First-principles data

We ran HSE06 on MgSc$_2$Zn [P4mm] and found that its electronic density of states near the Fermi level (within about 0.4 eV) is 0.642 states/eV per atom. When neutral V$_\text{Pt}$ (next to 4 Ag and 8 Pt) in AgPt$_6$Zr [P4/mmm] (cell size N$_{atoms}$ = 32) is calculated with LDA, the electronic density of states near the Fermi level (within about 0.4 eV) is 0.796 states/eV per atom. When a sheet of Mo$_3$Nb$_2$Se$_{10}$ is calculated with PBEsol, the electronic density of states near the Fermi level (within about 0.4 eV) is 0.405 states/eV per atom. When Ga substituting for Sn in SnPt4Se10 [P-3m1] (1 in 4) is calculated with GFN1-xTB (tight binding), the electronic density of states near the Fermi level (within about 0.4 eV) is 0.285 states/eV per atom. We ran HSEsol on Ti substituting for W (site 1 of 2) in W4MoC5 [P-6m2] (1 in 16) and found that its electronic density of states near the Fermi level (within about 0.4 eV) is 0.181 states/eV per atom. We ran HISS on C$_{24}$Mo$_{13}$Si$_2$Ti$_{13}$ [P1] (mid pair) and found that its electronic density of states near the Fermi level (within about 0.4 eV) is 0.063 states/eV per atom. We ran OFR2 on neutral In$_\text{i}$ in Ga$_3$In$_4$SeTe$_6$ [P$\bar{1}$] (cell size N$_{atoms}$ = 28) and found that its electronic density of states near the Fermi level (within about 0.4 eV) is 0.415 states/eV per atom. We ran HSE06 on neutral V$_\text{Sn}$ (14-fold site) in Co$_2$NbSn [Pmma] (cell size N$_{atoms}$ = 32) and found that its electronic density of states near the Fermi level (within about 0.4 eV) is 0.218 states/eV per atom, its spin polarisation in the vicinity of the Fermi level is 52.04 %, its total spin moment m$_s$ of the cell is 19.9 μ_B and its maximum local spin moment is 1.595 μ_B. We ran PBEsol on Pd5AuIn2 [I4/mmm] (remark: doubtful) and found that its electronic density of states near the Fermi level (within about 0.4 eV) is 0.531 states/eV per atom. We ran HSE06 on Mn$_4$Pb$_3$Sc$_4$Si [I4mm] and found that its electronic density of states near the Fermi level (within about 0.4 eV) is 0.325 states/eV per atom, its spin polarisation in the vicinity of the Fermi level is -41.82 %, its maximum local spin moment is 4.278 μ_B and its alloy formation enthalpy from the P4/nmm parent compounds ScMnPb and ScMnSi is 34.54 meV atom⁻¹. We ran MS-PBEl on Sr$_\text{In}$ in φ-AgIn$_2$ (substituted fraction x = 1/16) and found that its electronic density of states near the Fermi level (within about 0.4 eV) is 0.368 states/eV per atom. We ran PBEsol on neutral Ba$_\text{Mg}$ in AlBa$_2$Mg$_3$ [R$\bar{3}$m] (cell size N$_{atoms}$ = 24) and found that its electronic density of states near the Fermi level (within about 0.4 eV) is 0.810 states/eV per atom. When P$_\text{N}$ (site 2 of 8) in CrMo$_5$N$_8$W$_2$ [P3m1] (12.5% P doping) is calculated with r2SCAN, the electronic density of states near the Fermi level (within about 0.4 eV) is 0.437 states/eV per atom. When neutral V$_\text{S}$ (next to 1 Ag and 3 Ti) in Ag$_3$S$_8$Ti$_3$ [R$\bar{3}$m] (cell size N$_{atoms}$ = 28) is calculated with r2SCAN (remark: doubtful: the average over energy may be far from the value at the Fermi level itself, and can even change the other way), the electronic density of states near the Fermi level (within about 0.4 eV) is 0.444 states/eV per atom. When Ta$_\text{W}$ in C$_3$Sc$_2$W$_2$ [P$\bar{1}$] (substituted fraction x = 1/10) is calculated with r2SCAN+SOC, the electronic density of states near the Fermi level (within about 0.4 eV) is 0.312 states/eV per atom. We ran mTASK on La$_2$Pt$_5$Zn$_5$ [Pmmm] and found that its electronic density of states near the Fermi level (within about 0.4 eV) is 0.382 states/eV per atom.